Task: estimate the r2SCAN+rVV10 result for monoclinic LaAlTe₂ [Pm].
Answer: computed minimum direct band gap with spin-orbit coupling 0.68 eV

Task: estimate the r2SCAN+rVV10 result for monoclinic K₃LaBi₂S₆ [C2/m].
Answer: computed minimum direct band gap with spin-orbit coupling 2.04 eV

Task: estimate the r2SCAN result for orthorhombic HgAlF₅ [Immm].
Answer: computed minimum direct band gap with spin-orbit coupling 3.50 eV

Task: estimate the r2SCAN+rVV10 result for triclinic C₂₀H₁₄I₂N₄O₂ [P1̄].
Answer: computed minimum direct band gap with spin-orbit coupling 2.45 eV

Q: What does r2SCAN+rVV10 give for orthorhombic Na₄Ra₃P₄ [Immm]?
A: The computed minimum direct band gap with spin-orbit coupling is 0.65 eV.

Q: What does r2SCAN+rVV10 give for BiAuSnTe3 [P21/m]?
A: The computed minimum direct band gap with spin-orbit coupling is 0.54 eV.

Q: What does r2SCAN+rVV10 give for orthorhombic NaSr₂BiS₄ [Imma]?
A: The computed minimum direct band gap with spin-orbit coupling is 1.78 eV.

Task: estimate the r2SCAN result for cubic IrPSe [P2₁3].
Answer: computed minimum direct band gap with spin-orbit coupling 2.21 eV

Q: What does r2SCAN+rVV10 give for vacancy-ordered double perovskite cesium hexachlorotellurate(IV)?
A: The computed minimum direct band gap with spin-orbit coupling is 2.87 eV.

Task: estimate the r2SCAN+rVV10 result for monoclinic C₆H₁₈Cl₄N₂Pt [P2₁/c].
Answer: computed minimum direct band gap with spin-orbit coupling 2.38 eV

Task: estimate the r2SCAN+rVV10 result for monoclinic C₇H₆Cu₂I₂N₂ [P2₁/c].
Answer: computed minimum direct band gap with spin-orbit coupling 2.53 eV

Task: estimate the r2SCAN result for Ba2IrTaO6 [Fm-3m].
Answer: computed minimum direct band gap with spin-orbit coupling 1.83 eV

Q: What does r2SCAN+rVV10 give for Ba4PbSe5 [I4]?
A: The computed minimum direct band gap with spin-orbit coupling is 2.41 eV.

Task: estimate the r2SCAN result for trigonal Na₂SnTeO₆ [P3̄1c].
Answer: computed minimum direct band gap with spin-orbit coupling 3.29 eV

Q: What does r2SCAN+rVV10 give for orthorhombic RbTlCuI₃ [Cmcm]?
A: The computed minimum direct band gap with spin-orbit coupling is 2.31 eV.

Task: estimate the r2SCAN+rVV10 result for orthorhombic InI₂F [Immm].
Answer: computed minimum direct band gap with spin-orbit coupling 1.66 eV

Task: estimate the r2SCAN+rVV10 result for RaAl2(CO3)2(OH)4·3H2O [P-1].
Answer: computed minimum direct band gap with spin-orbit coupling 5.89 eV

Q: What does r2SCAN give for SnSbF5 [Cc]?
A: The computed minimum direct band gap with spin-orbit coupling is 4.30 eV.

Task: estimate the r2SCAN+rVV10 result for rhombohedral K₂HgZrI₆ [R3].
Answer: computed minimum direct band gap with spin-orbit coupling 1.36 eV

Q: What does r2SCAN give for Nb2Ru2BiAs [Pm]?
A: The computed minimum direct band gap with spin-orbit coupling is 0.92 eV.

Task: estimate the r2SCAN result for rhombohedral Bi₆CrO₁₂ [R3̄].
Answer: computed minimum direct band gap with spin-orbit coupling 0.83 eV

Q: What does r2SCAN give for cubic Cs₂AgIrF₆ [Fm3̄m]?
A: The computed minimum direct band gap with spin-orbit coupling is 1.67 eV.

Q: What does r2SCAN give for monoclinic ThCN [C2/m]?
A: The computed minimum direct band gap with spin-orbit coupling is 2.16 eV.

Task: estimate the r2SCAN result for rhombohedral CsAcO₂ [R3̄m].
Answer: computed minimum direct band gap with spin-orbit coupling 2.65 eV